adsorbate-free (111) surface of CoSi2 with Si/Co/Si as its top three atomic layers, I atom (bonded to Si, and to Si and Co of the surface; one of 2 alike) of intact adsorbed SiI4, coverage 0.91 per nm² by PBEsol ΔSCF on r²SCAN+rVV10 geometries (remark: not checked against measurements; at best metastable, as a reacted form is lower) => I 3d5/2 BE shift (after adding the work function of the surface without adsorbates, reference: I attached to Si in SiI4 vapor) -1.50 eV
bare Rh(111), I atom (in I3Ti; bonded to Ti, and to 3 Rh of the surface; one of 2 alike) of reacted TiI4 (split into I3Ti (on Rh) and I (on Rh)), coverage 1.01 per nm² by r²SCAN ΔSCF on r²SCAN+rVV10 geometries (remark: not checked against measurements; other products may be lower) => core-level I 3d5/2 binding-energy shift (relative to I bonded to Ti in gaseous titanium tetraiodide, after adding the adsorbate-free surface's work function) -1.19 eV, initial-state part of the I 3d5/2 shift (relative to I bonded to Ti in gaseous titanium tetraiodide, after adding the adsorbate-free surface's work function) 1.33 eV, final-state (screening) part of the I 3d5/2 shift (relative to I bonded to Ti in gaseous titanium tetraiodide, after adding the adsorbate-free surface's work function) -2.52 eV
hydroxylated wurtzite ZnO(0001) with a bridging OH density of 5.6 × 10¹⁴ cm⁻², I atom (in I3Sn; bonded to Sn, and to Zn of the surface; one of 2 alike) of the adsorbed product of the step O-H* + SnI4 → O-SnI3* + HI, coverage 0.92 per nm² by HSE06 ΔSCF on r²SCAN+rVV10 geometries (remark: not checked against measurements; the slab has an unscreened polarization field; the product may have lower forms) => E_B(I 3d5/2) − E_B(I 3d5/2, I bonded to Sn in SnI4 gas) -3.38 eV